Q: What does HSE06 on r²SCAN geometries give for a Zn atom (bonded to 4 O at 1.89 to 2.05 Å) in amorphous In-Zn oxide (In:Zn = 1:3) (defect-free, quenched sample 7) (remark: such values missed their lab check; a learned potential made the glass)?
A: The zinc-67 quadrupolar coupling C_Q is -23.7 MHz.

Q: What does HSE06 on r²SCAN geometries give for a Zn atom (neighbours O at 1.81, 1.84 and 2.04 Å; nearest metal Zn at 2.79 Å; 2.12 Å from the defect) at an O vacancy (charge +2; the missing O was bonded to 1 Ga and 3 Zn; nearest metals Zn at 2.1 Å, Zn at 2.3 Å, Zn at 2.5 Å, Ga at 3.1 Å and Zn at 3.3 Å) in a-Ga-Zn-O (cation ratio Ga:Zn = 1:2) (remark: such values missed their lab check; a learned potential made the glass; includes a lasting rearrangement of the glass; the sign means little, as η is near 1)?
A: The zinc-67 quadrupolar coupling C_Q is 50.9 MHz and the quadrupole asymmetry parameter η is 0.92.

Q: What does LAK on r²SCAN geometries give for a Zn atom (bonded to 4 O; 3.59 Å from the defect) at an O vacancy holding two H (charge +2; as one H on metal and a hydroxyl; the missing O was bonded to 2 In and 1 Zn; nearest metals Zn at 1.9 Å, In at 2.0 Å, In at 2.0 Å, In at 3.2 Å and Zn at 3.9 Å) in amorphous In-Zn oxide (In:Zn = 1:2) (remark: such values missed their lab check; a learned potential made the glass)?
A: The zinc-67 quadrupolar coupling C_Q is 37.1 MHz.

Task: estimate the HSE06 on r²SCAN geometries result for a Zn atom (bonded to 4 O; 3.44 Å from the defect) at interstitial H (charge +1; as a hydroxyl; nearest metals Zn at 2.4 Å, Zn at 2.4 Å, Zn at 2.5 Å, In at 2.7 Å and Zn at 2.7 Å) in a-In-Zn-O (cation ratio In:Zn = 1:5) (remark: such values missed their lab check; a learned potential made the glass).
Answer: zinc-67 quadrupolar coupling C_Q -15.6 MHz

Task: estimate the HSE06 on r²SCAN geometries result for a Zn atom (bonded to 4 O; 3.79 Å from the defect) at interstitial H (charge +1; as a hydroxyl; nearest metals Zn at 2.2 Å, Ga at 2.3 Å, Zn at 2.4 Å, Zn at 2.6 Å and Ga at 2.6 Å) in amorphous Ga-Zn oxide (Ga:Zn = 1:1) (remark: such values missed their lab check; a learned potential made the glass).
Answer: zinc-67 quadrupolar coupling C_Q 14.0 MHz

Q: What does DFT (r2SCAN) give for a Zn atom (bonded to 4 O at 1.92 to 2.04 Å) in amorphous In-Ga-Zn oxide (In:Ga:Zn = 2:1:2) (defect-free, quenched sample 7) (remark: such values missed their lab check; a learned potential made the glass)?
A: The zinc-67 quadrupolar coupling C_Q is -7.0 MHz and the quadrupole asymmetry parameter η is 0.83.

Task: estimate the HSE06 on r²SCAN geometries result for a Zn atom (bonded to 4 O at 1.92 to 2.05 Å) in amorphous In-Zn oxide (In:Zn = 2:1) (defect-free, quenched sample 8) (remark: such values missed their lab check; a learned potential made the glass).
Answer: zinc-67 quadrupolar coupling C_Q 25.0 MHz

Task: estimate the DFT (r2SCAN) result for a Zn atom (bonded to 4 O at 1.96 to 2.07 Å) in amorphous In-Ga-Zn oxide (In:Ga:Zn = 2:1:3) (defect-free, quenched sample 3) (remark: such values missed their lab check; a learned potential made the glass).
Answer: zinc-67 quadrupolar coupling C_Q 18.5 MHz and quadrupole asymmetry parameter η 0.68

Task: estimate the LAK on r²SCAN geometries result for a Zn atom (bonded to 4 O; 3.49 Å from the defect) at an O vacancy holding two H (charge +2; as one H on metal and a hydroxyl; the missing O was bonded to 4 Zn; nearest metals Zn at 1.9 Å, Zn at 2.0 Å, Zn at 2.4 Å, Zn at 2.7 Å and Zn at 3.5 Å) in a-Ga-Zn-O (cation ratio Ga:Zn = 1:5) (remark: such values missed their lab check; a learned potential made the glass; the sign means little, as η is near 1).
Answer: zinc-67 quadrupolar coupling C_Q 13.2 MHz

Task: estimate the HSE06 on r²SCAN geometries result for a Zn atom (with a share of the trapped electrons; neighbours O at 1.90, 1.99 and 2.07 Å; nearest metal Ga at 2.38 Å; 4.61 Å from the defect) at an O vacancy holding one H (charge -1; as H on metal; the missing O was bonded to 2 Ga and 1 Zn; nearest metals Ga at 1.7 Å, Zn at 1.9 Å, Ga at 2.5 Å, Zn at 3.2 Å and Ga at 3.3 Å) in a-In–Ga–Zn–O with cation ratio In:Ga:Zn = 1:3:6 (remark: such values missed their lab check; a learned potential made the glass; it may ionize in a larger cell; metals trap two of the electrons, and in HSE06 such forms are almost never as stable as charge +1).
Answer: zinc-67 quadrupolar coupling C_Q -25.9 MHz and quadrupole asymmetry parameter η 0.38

Q: What does HSE06 on r²SCAN geometries give for a Zn atom (bonded to 4 O; 3.95 Å from the defect) at interstitial H (charge -1; as H on metal; nearest metals In at 1.8 Å, In at 2.8 Å, Zn at 2.9 Å, Ga at 3.2 Å and In at 3.2 Å) in a-In–Ga–Zn–O with cation ratio In:Ga:Zn = 10:1:1 (remark: such values missed their lab check; a learned potential made the glass; usually not the lowest form at this charge; includes a lasting rearrangement of the glass)?
A: The zinc-67 quadrupolar coupling C_Q is 22.0 MHz.

Q: What does LAK on r²SCAN geometries give for a Zn atom (bonded to 3 O and 1 H; to 3 O without the defect; 2.08 Å from the defect) at an O vacancy holding two H (charge 0; as two H on metals; the missing O was bonded to 4 Zn; nearest metals Zn at 1.9 Å, Zn at 1.9 Å, Zn at 1.9 Å, Zn at 2.2 Å and Ga at 3.5 Å) in a-In–Ga–Zn–O with cation ratio In:Ga:Zn = 5:1:6 (remark: such values missed their lab check; a learned potential made the glass)?
A: The zinc-67 quadrupolar coupling C_Q is 47.4 MHz.

Task: estimate the LAK on r²SCAN geometries result for a Zn atom (bonded to 4 O; 3.96 Å from the defect) at an O vacancy holding two H (charge +2; as one H on metal and a hydroxyl; the missing O was bonded to 3 Ga; nearest metals Ga at 1.6 Å, Ga at 2.6 Å, Ga at 3.0 Å, Ga at 3.3 Å and Ga at 3.3 Å) in a-Ga-Zn-O (cation ratio Ga:Zn = 5:1) (remark: such values missed their lab check; a learned potential made the glass).
Answer: zinc-67 quadrupolar coupling C_Q 37.9 MHz

Task: estimate the DFT (r2SCAN) result for a Zn atom (bonded to 4 O; to 5 O without the defect; 3.35 Å from the defect) at an O vacancy holding two H (charge 0; as two H on metals; the missing O was bonded to 2 Ga and 2 Zn; nearest metals Zn at 1.9 Å, Ga at 2.0 Å, Ga at 2.1 Å, Zn at 2.4 Å and Zn at 3.4 Å) in a-In–Ga–Zn–O with cation ratio In:Ga:Zn = 1:3:2 (remark: such values missed their lab check; a learned potential made the glass; the sign means little, as η is near 1).
Answer: zinc-67 quadrupolar coupling C_Q -7.1 MHz and quadrupole asymmetry parameter η 0.90

Q: What does LAK on r²SCAN geometries give for a Zn atom (bonded to 5 O and 1 H; to 4 O without the defect; 1.99 Å from the defect) at interstitial H (charge -1; as H on metal; nearest metals In at 1.9 Å, Zn at 2.0 Å, In at 2.2 Å, In at 3.0 Å and In at 3.4 Å) in a-In-Zn-O (cation ratio In:Zn = 1:1) (remark: such values missed their lab check; a learned potential made the glass; usually not the lowest form at this charge; includes a lasting rearrangement of the glass)?
A: The zinc-67 quadrupolar coupling C_Q is -19.9 MHz.